DFT results

crystal & system & theory & remark & result \\
\hline
HexSH adsorbed on dried amorphous SiO2, with strained, exposed Si and 1.4 free OH per nm² & coverage 0.69 per nm², intact & r²SCAN+rVV10 & one small patch, and a learned potential made the glass; the surface is metastable, as it has a lower form & shortest S(adsorbate)-Si(surface) bond length 2.34 angstrom; largest change in sulfur-carbon bond length on adsorption 0.011 angstrom \\
COS/CoSi₂(111), clean surface, Si-Co-Si trilayer termination & coverage 0.91 per nm², intact & r²SCAN+rVV10 & at best metastable, as a reacted form is lower in r2SCAN+rVV10 & shortest S(adsorbate)-Si(surface) bond length 2.24 angstrom; shortest C(adsorbate)-Co(surface) bond length 1.86 angstrom; shortest O(adsorbate)-Si(surface) bond length 1.78 angstrom; largest change in sulfur-carbon bond length on adsorption 0.171 angstrom; largest change in carbon-oxygen bond length on adsorption 0.156 angstrom \\
COS adsorbed on the clean, buckled-dimer Si(100)-p(2×2) surface & coverage 0.85 per nm², intact & r²SCAN+rVV10 & partly dissociated, with a bond stretched by over 18% & shortest S(adsorbate)-Si(surface) bond length 2.18 angstrom; shortest C(adsorbate)-Si(surface) bond length 1.95 angstrom; largest change in sulfur-carbon bond length on adsorption 0.307 angstrom; largest change in carbon-oxygen bond length on adsorption 0.030 angstrom \\